zirconium indium nitride ZrInN2 in P4/mmm, No. 123; DFT-r2SCAN (remark: doubtful: it includes the strain energy of another functional's geometry); alloy formation enthalpy from the Fm-3m parent compounds ZrN and InN 180.6 meV/atom